Relaxed structures from a DFT study of Si on P's site at the Ga core of the 30° Shockley partial in GaP (F-43m)

They can include metastable forms and reference structures, such as a clean host or a free molecule. Learned potentials proposed many of the starting structures, and made any amorphous part.

The defect in the dipole's cell (Ga288P287Si, charge -1), relaxed in r2SCAN:
576
Lattice="20.6184 -18.908 0.9328 19.5518 18.908 -0.8187 0 0 15.4207" pbc="T T T"
P 12.016 9.044 -0.345
Ga 27.62 9.83 -0.277
P 16.534 5.895 -0.176
Ga 25.442 6.669 -0.198
P 18.74 9.033 -0.157
P 25.411 9.029 -0.202
Ga 14.264 9.819 -0.219
Ga 20.967 9.816 -0.152
P 14.292 12.177 -0.192
P 21.07 2.741 -0.068
Ga 16.599 3.54 -0.112
Ga 23.289 3.527 -0.094
P 23.223 5.887 -0.146
Ga 18.766 6.675 -0.145
P 20.968 12.176 -0.118
Ga 16.528 12.973 -0.124
Ga 23.188 12.959 -0.145
P 23.211 15.32 -0.073
Ga 21.179 0.383 0.043
P 16.593 15.332 -0.043
Ga 18.832 16.133 -0.016
P 12.471 -0.441 0.139
Ga 14.626 0.398 0.051
Ga 25.828 -2.748 0.224
Ga 12.492 -2.807 0.276
P 30.431 -3.441 0.378
Ga 10.314 -6.059 0.45
Ga 30.413 -5.826 0.472
P 10.345 -3.743 0.456
P 8.068 -6.736 0.57
Ga 5.862 -2.788 0.688
Ga 32.708 -2.693 0.814
P 5.909 -0.41 0.823
Ga 3.76 0.425 0.928
P 39.663 -0.409 1.068
Ga 37.457 0.388 1.118
P 4.059 2.774 1.155
Ga 6.327 3.545 1.218
P 32.887 -0.352 1.258
P 6.385 5.907 1.317
Ga 33.172 3.602 1.44
P 33.198 5.955 1.48
Ga 8.639 6.666 1.498
P 9.215 -0.601 1.614
P 10.986 2.698 1.623
P 30.957 2.885 1.606
Ga 28.759 6.731 1.611
P 28.741 9.079 1.632
Ga 10.896 9.866 1.555
Ga 13.213 3.532 1.731
P 13.162 5.892 1.657
P 26.559 5.901 1.722
Ga 15.403 6.675 1.739
P 15.389 9.034 1.72
Ga 24.301 9.81 1.735
P 17.724 2.746 1.839
P 24.406 2.746 1.838
Ga 19.949 3.529 1.848
Ga 26.618 3.537 1.774
P 19.885 5.888 1.791
Ga 22.11 6.67 1.782
P 22.079 9.029 1.772
Ga 17.623 9.821 1.769
P 17.639 12.181 1.805
P 24.294 12.169 1.764
Ga 19.868 12.969 1.822
P 28.891 -0.388 1.879
Ga 24.532 0.386 1.937
P 19.92 15.33 1.904
Ga 22.144 16.13 1.885
P 15.648 -0.4 2.031
P 22.318 -0.404 1.972
Ga 11.305 0.375 1.993
Ga 17.86 0.391 1.989
P 18.015 -16.146 2.122
Ga 20.231 -15.346 2.09
P 20.231 -3.544 2.105
Ga 15.776 -2.758 2.131
Ga 22.457 -2.761 2.107
P 20.296 -12.983 2.164
Ga 15.861 -12.185 2.221
Ga 22.525 -12.197 2.174
P 15.866 -9.826 2.245
P 22.549 -9.834 2.201
Ga 24.785 -9.051 2.244
Ga 18.086 -9.045 2.202
P 18.065 -6.686 2.186
P 24.778 -6.688 2.217
Ga 20.288 -5.903 2.17
P 13.571 -3.561 2.221
P 26.975 -3.534 2.194
Ga 29.211 -2.707 2.23
Ga 30.953 0.622 2.24
Ga 13.61 -5.921 2.262
Ga 27.016 -5.894 2.285
Ga 9.189 -2.889 2.307
P 29.28 -9.862 2.389
Ga 11.418 -9.076 2.37
P 11.402 -6.724 2.398
P 31.536 -6.664 2.438
Ga 6.955 -5.959 2.51
P 6.974 -3.607 2.561
Ga 7.217 0.393 2.63
Ga 33.791 -5.908 2.651
P 33.842 -3.549 2.732
Ga 36.106 -2.776 2.827
P 2.743 -0.408 2.865
Ga 0.544 0.401 2.922
P 36.348 -0.418 3.03
Ga 34.149 0.353 3.141
P 7.5 2.712 3.133
P 34.25 2.751 3.33
Ga 32.096 6.721 3.425
Ga 9.779 3.448 3.476
Ga 29.892 3.692 3.545
P 9.775 5.837 3.457
P 29.857 6.019 3.538
P 12.016 9.045 3.51
Ga 12.014 6.667 3.559
Ga 14.26 9.829 3.633
Ga 27.631 9.836 3.576
P 14.35 2.742 3.701
P 27.729 2.756 3.696
Ga 16.589 3.527 3.747
P 16.53 5.885 3.681
P 23.229 5.89 3.707
Ga 18.763 6.671 3.712
Ga 25.448 6.68 3.655
P 18.742 9.031 3.698
P 25.416 9.039 3.653
Ga 20.97 9.817 3.704
P 14.28 12.194 3.661
P 20.981 12.18 3.737
Ga 16.522 12.973 3.734
Ga 23.205 12.969 3.71
Ga 27.807 0.371 3.824
P 21.074 2.744 3.785
Ga 23.291 3.53 3.76
P 16.577 15.333 3.825
P 23.258 15.334 3.78
Ga 18.813 16.131 3.844
P 19 -0.402 3.909
P 25.606 -0.404 3.901
Ga 14.473 0.392 3.929
Ga 21.208 0.386 3.89
P 21.335 -16.138 4.012
Ga 23.57 -15.34 4.023
Ga 19.113 -2.76 4.024
P 12.23 -0.417 4.038
Ga 16.904 -15.354 4.066
P 16.961 -12.985 4.134
P 23.641 -12.979 4.105
Ga 19.181 -12.197 4.1
P 19.197 -9.833 4.127
Ga 21.425 -9.049 4.125
P 21.409 -6.688 4.106
Ga 16.951 -5.907 4.115
Ga 23.642 -5.907 4.13
P 16.899 -3.548 4.055
P 23.587 -3.549 4.057
Ga 12.438 -2.771 4.136
Ga 25.82 -2.755 4.089
Ga 25.882 -12.197 4.168
P 25.916 -9.831 4.185
Ga 14.757 -9.052 4.184
P 14.736 -6.696 4.174
P 28.173 -6.665 4.239
P 30.443 -3.442 4.234
P 12.544 -9.842 4.268
Ga 28.161 -9.041 4.29
Ga 10.259 -5.901 4.314
Ga 30.417 -5.828 4.329
P 10.22 -3.508 4.326
P 8.059 -6.717 4.426
Ga 5.936 -2.789 4.537
P 6.195 -0.422 4.633
Ga 32.738 -2.731 4.668
Ga 31.013 0.624 4.721
Ga 3.949 0.397 4.751
P 39.585 -0.408 4.934
Ga 37.38 0.394 5.005
P 4.092 2.761 5
P 33.063 -0.414 5.084
Ga 6.347 3.534 5.058
P 6.395 5.9 5.161
Ga 33.19 3.605 5.28
P 33.206 5.957 5.334
Ga 8.644 6.666 5.346
P 30.99 2.871 5.427
Ga 10.896 9.866 5.411
P 10.943 2.673 5.503
P 13.15 5.875 5.516
Ga 28.754 6.737 5.488
P 28.739 9.083 5.493
Ga 13.193 3.508 5.596
Ga 26.611 3.539 5.613
P 19.886 5.888 5.645
P 26.555 5.903 5.577
Ga 15.395 6.666 5.591
Ga 22.11 6.669 5.635
P 15.385 9.028 5.567
P 22.078 9.027 5.628
Ga 17.621 9.817 5.622
Ga 24.299 9.807 5.591
P 24.289 12.163 5.626
P 29.066 -0.342 5.727
P 17.729 2.746 5.691
P 24.4 2.746 5.694
Ga 19.952 3.53 5.701
P 17.64 12.177 5.655
Ga 19.87 12.968 5.672
P 19.925 15.33 5.748
Ga 22.15 16.135 5.724
P 15.669 -0.405 5.828
P 22.299 -0.406 5.84
Ga 17.874 0.391 5.81
Ga 24.504 0.385 5.815
Ga 20.222 -15.344 5.948
P 17.999 -16.143 5.982
P 20.291 -12.981 6.021
Ga 22.52 -12.19 6.031
P 18.063 -6.685 6.046
Ga 20.287 -5.904 6.028
P 13.574 -3.566 6.042
P 20.228 -3.545 5.966
P 26.996 -3.517 6.047
Ga 15.778 -2.763 5.971
Ga 22.452 -2.763 5.965
Ga 11.174 0.366 6.043
Ga 15.867 -12.182 6.077
P 15.867 -9.824 6.105
P 22.549 -9.828 6.056
Ga 18.087 -9.045 6.06
Ga 24.786 -9.045 6.101
P 24.785 -6.681 6.072
Ga 13.614 -5.925 6.102
Ga 27.026 -5.883 6.141
Ga 29.24 -2.678 6.088
P 29.281 -9.863 6.242
Ga 11.416 -9.077 6.193
P 11.405 -6.727 6.189
P 31.532 -6.664 6.297
Ga 6.949 -5.969 6.378
Ga 9.157 -2.886 6.376
Ga 33.784 -5.905 6.518
P 6.949 -3.622 6.456
P 33.825 -3.544 6.616
P 2.774 -0.401 6.648
Ga 36.086 -2.762 6.696
Ga 0.569 0.402 6.723
Ga 7.085 0.411 6.685
P 36.267 -0.399 6.927
P 7.461 2.74 7.011
P 9.157 -0.594 7.063
Ga 34.045 0.417 7.063
P 34.236 2.786 7.197
Ga 9.755 3.467 7.345
P 9.766 5.848 7.315
Ga 32.087 6.729 7.278
Ga 29.9 3.592 7.387
P 29.871 5.954 7.383
Ga 12.01 6.668 7.414
P 12.015 9.043 7.364
Ga 27.619 9.832 7.432
P 27.713 2.769 7.542
P 16.534 5.895 7.535
Ga 25.441 6.67 7.512
P 25.41 9.029 7.508
Ga 14.263 9.82 7.483
P 14.289 12.179 7.507
Ga 27.886 0.412 7.624
P 14.373 2.742 7.554
P 21.069 2.741 7.641
Ga 16.599 3.54 7.598
Ga 23.288 3.528 7.617
P 23.222 5.887 7.564
Ga 18.766 6.675 7.566
P 18.74 9.033 7.554
Ga 20.967 9.816 7.56
P 20.968 12.175 7.594
Ga 16.527 12.974 7.584
Ga 23.188 12.959 7.566
P 23.211 15.32 7.639
P 25.663 -0.393 7.727
P 16.588 15.333 7.672
Ga 18.829 16.133 7.693
P 12.471 -0.441 7.849
P 18.962 -0.401 7.77
Ga 14.626 0.398 7.761
Ga 21.177 0.383 7.751
P 21.343 -16.139 7.857
Ga 16.902 -15.349 7.932
Ga 23.579 -15.343 7.865
P 16.882 -3.543 7.912
P 23.594 -3.543 7.909
Ga 19.1 -2.758 7.88
Ga 25.828 -2.747 7.937
P 16.96 -12.982 7.992
P 23.644 -12.982 7.951
Ga 19.18 -12.196 7.958
Ga 25.887 -12.208 8.016
P 19.2 -9.833 7.983
P 25.916 -9.839 8.038
Ga 14.746 -9.049 8.04
Ga 21.427 -9.048 7.982
P 14.721 -6.689 8.032
P 21.414 -6.687 7.961
Ga 16.94 -5.903 7.972
Ga 23.646 -5.903 7.984
Ga 12.492 -2.807 7.987
P 12.524 -9.821 8.121
Ga 28.159 -9.047 8.144
P 28.168 -6.671 8.096
P 30.428 -3.45 8.097
Ga 10.314 -6.058 8.161
Ga 30.41 -5.832 8.19
P 10.345 -3.743 8.167
P 8.068 -6.735 8.28
Ga 5.862 -2.788 8.399
Ga 32.7 -2.688 8.545
P 5.91 -0.41 8.534
Ga 3.76 0.424 8.64
P 39.657 -0.408 8.764
Ga 37.451 0.39 8.827
P 32.864 -0.347 8.939
P 4.058 2.773 8.866
Ga 6.326 3.543 8.929
P 6.383 5.904 9.028
Ga 33.167 3.607 9.158
P 33.197 5.959 9.185
Ga 8.637 6.663 9.208
P 9.216 -0.601 9.326
P 10.986 2.698 9.334
P 30.955 2.886 9.32
Ga 28.758 6.734 9.316
P 28.74 9.081 9.338
Ga 10.893 9.861 9.266
Ga 13.213 3.532 9.441
P 13.162 5.893 9.367
P 26.559 5.901 9.431
Ga 15.402 6.678 9.448
P 15.386 9.038 9.427
Ga 24.301 9.811 9.446
P 17.724 2.746 9.549
P 24.405 2.746 9.546
Ga 26.618 3.536 9.484
P 19.885 5.888 9.502
Ga 22.11 6.67 9.493
P 22.079 9.029 9.483
Ga 17.621 9.824 9.479
P 17.635 12.184 9.515
P 24.294 12.169 9.475
Ga 19.864 12.971 9.532
P 28.889 -0.401 9.592
Ga 24.529 0.385 9.641
Ga 19.949 3.53 9.558
P 19.916 15.332 9.614
Ga 22.14 16.131 9.595
P 15.649 -0.399 9.742
P 22.316 -0.405 9.678
Ga 11.305 0.375 9.704
Ga 17.86 0.391 9.699
P 18.014 -16.144 9.833
Ga 20.23 -15.346 9.799
P 20.231 -3.544 9.815
Ga 15.776 -2.758 9.842
Ga 22.456 -2.761 9.816
P 20.295 -12.983 9.875
Ga 15.861 -12.183 9.934
Ga 22.524 -12.198 9.884
P 22.547 -9.836 9.911
Ga 18.086 -9.044 9.913
P 18.065 -6.685 9.896
P 24.774 -6.692 9.927
Ga 20.288 -5.903 9.88
P 13.571 -3.56 9.931
P 26.968 -3.539 9.904
P 15.866 -9.824 9.955
Ga 24.782 -9.054 9.954
Ga 13.611 -5.921 9.973
Ga 27.011 -5.899 9.997
Ga 9.189 -2.889 10.018
Ga 29.206 -2.721 9.953
Ga 30.938 0.632 10.002
P 29.278 -9.867 10.1
Ga 11.418 -9.075 10.082
P 11.403 -6.724 10.109
P 31.532 -6.673 10.15
Ga 6.955 -5.96 10.222
P 6.974 -3.607 10.272
Ga 7.216 0.392 10.341
Ga 33.788 -5.914 10.353
P 33.832 -3.571 10.443
Ga 36.087 -2.767 10.538
P 2.735 -0.408 10.572
Ga 0.533 0.4 10.629
P 36.348 -0.411 10.721
P 7.499 2.711 10.844
Ga 34.14 0.349 10.863
P 34.258 2.761 11.028
Ga 32.097 6.719 11.138
Ga 9.778 3.448 11.186
P 9.774 5.836 11.168
P 29.854 6.029 11.243
P 12.015 9.043 11.221
Ga 29.886 3.703 11.252
Ga 12.013 6.667 11.27
Ga 14.259 9.831 11.343
Ga 27.632 9.835 11.286
P 14.35 2.742 11.411
P 27.726 2.755 11.402
P 16.529 5.888 11.391
P 23.23 5.89 11.417
Ga 18.762 6.673 11.422
Ga 25.449 6.679 11.365
P 18.74 9.033 11.408
P 25.416 9.039 11.363
Ga 20.969 9.819 11.414
P 14.276 12.193 11.37
P 20.979 12.181 11.447
Ga 16.515 12.979 11.444
Ga 23.203 12.97 11.42
Ga 27.795 0.369 11.525
P 21.075 2.744 11.494
Ga 16.589 3.529 11.457
Ga 23.292 3.529 11.47
P 16.568 15.338 11.534
P 23.256 15.335 11.49
P 19.002 -0.402 11.618
P 25.593 -0.407 11.604
Ga 14.474 0.392 11.64
Ga 21.209 0.386 11.599
Ga 18.804 16.134 11.553
P 21.331 -16.139 11.722
Ga 23.566 -15.342 11.733
Ga 19.113 -2.76 11.734
P 12.231 -0.417 11.748
Ga 16.899 -15.343 11.776
P 16.965 -12.977 11.844
P 23.637 -12.982 11.816
Ga 19.182 -12.193 11.811
P 19.199 -9.83 11.838
Ga 21.425 -9.048 11.836
P 21.409 -6.688 11.817
Ga 16.952 -5.906 11.826
Ga 23.641 -5.908 11.84
P 23.584 -3.55 11.767
P 16.9 -3.548 11.765
Ga 12.439 -2.771 11.847
Ga 25.816 -2.756 11.799
Ga 25.878 -12.202 11.878
P 25.91 -9.838 11.895
Ga 14.757 -9.052 11.895
P 14.737 -6.695 11.885
P 28.161 -6.681 11.949
P 30.429 -3.476 11.938
P 12.545 -9.843 11.978
Ga 28.153 -9.052 12.001
Ga 10.259 -5.902 12.025
Ga 30.4 -5.842 12.039
P 10.221 -3.509 12.036
P 8.06 -6.718 12.136
Ga 5.933 -2.789 12.247
P 6.189 -0.421 12.342
Ga 32.719 -2.718 12.364
Ga 3.94 0.396 12.461
Ga 30.994 0.63 12.497
P 39.577 -0.405 12.643
Ga 37.365 0.39 12.713
P 4.089 2.76 12.711
Si 33.04 -0.418 12.804
Ga 6.345 3.532 12.769
P 6.393 5.899 12.872
Ga 33.19 3.588 12.989
P 33.206 5.948 13.044
P 30.974 2.892 13.13
Ga 8.642 6.664 13.057
Ga 10.894 9.866 13.122
P 10.943 2.674 13.214
P 13.15 5.876 13.227
Ga 28.756 6.736 13.198
P 28.74 9.082 13.204
Ga 13.193 3.508 13.306
Ga 26.611 3.539 13.319
P 26.556 5.904 13.287
Ga 15.394 6.669 13.303
Ga 22.111 6.668 13.345
P 15.383 9.03 13.28
P 22.078 9.027 13.337
Ga 17.62 9.819 13.333
Ga 24.299 9.806 13.301
P 24.288 12.163 13.336
P 29.025 -0.338 13.43
P 17.729 2.746 13.401
P 24.399 2.745 13.404
Ga 19.953 3.529 13.411
P 19.887 5.888 13.355
P 17.637 12.179 13.364
Ga 19.867 12.97 13.382
Ga 22.147 16.136 13.434
P 15.67 -0.405 13.539
Ga 17.875 0.391 13.52
Ga 24.503 0.384 13.522
P 19.922 15.332 13.456
P 22.298 -0.406 13.552
P 17.992 -16.142 13.691
Ga 20.214 -15.346 13.659
P 20.29 -12.982 13.731
Ga 22.518 -12.191 13.742
Ga 20.287 -5.904 13.739
P 20.228 -3.545 13.677
Ga 15.778 -2.763 13.681
Ga 22.452 -2.763 13.676
Ga 15.864 -12.183 13.787
P 15.867 -9.824 13.815
P 22.548 -9.829 13.767
Ga 18.086 -9.044 13.771
Ga 24.785 -9.046 13.811
P 18.063 -6.685 13.757
P 24.782 -6.683 13.783
Ga 13.615 -5.925 13.813
Ga 27.022 -5.884 13.849
P 13.574 -3.566 13.753
P 26.993 -3.519 13.756
Ga 29.238 -2.673 13.78
Ga 11.175 0.366 13.753
Ga 11.418 -9.079 13.904
P 11.406 -6.729 13.9
P 29.28 -9.866 13.953
P 31.532 -6.668 14.006
Ga 6.949 -5.971 14.088
Ga 9.156 -2.886 14.086
Ga 33.788 -5.91 14.237
P 6.949 -3.623 14.166
P 33.825 -3.563 14.316
Ga 36.075 -2.757 14.407
P 2.768 -0.4 14.361
Ga 0.56 0.401 14.434
Ga 7.083 0.41 14.394
P 36.284 -0.397 14.655
P 7.461 2.739 14.721
P 9.157 -0.594 14.771
Ga 34.049 0.413 14.756
P 34.242 2.785 14.916
P 9.766 5.848 15.026
Ga 32.091 6.723 14.987
Ga 9.755 3.467 15.056
Ga 29.896 3.597 15.09
P 29.871 5.957 15.098
Ga 12.01 6.669 15.126
Ga 27.869 0.416 15.327
P 14.373 2.742 15.264
P 27.71 2.773 15.252
P 25.655 -0.394 15.442
P 18.963 -0.401 15.482
P 21.34 -16.139 15.567
Ga 16.898 -15.346 15.642
Ga 23.576 -15.343 15.575
P 16.882 -3.543 15.623
P 23.594 -3.543 15.62
Ga 19.1 -2.758 15.591
P 16.962 -12.979 15.702
P 23.643 -12.982 15.662
Ga 19.181 -12.194 15.668
Ga 25.887 -12.207 15.726
P 19.201 -9.831 15.694
P 25.916 -9.838 15.748
Ga 21.427 -9.047 15.692
P 14.721 -6.689 15.743
P 21.414 -6.686 15.672
Ga 16.94 -5.904 15.682
Ga 23.646 -5.903 15.694
P 12.525 -9.825 15.833
Ga 14.746 -9.049 15.75
P 28.17 -6.667 15.805
Ga 28.16 -9.045 15.853
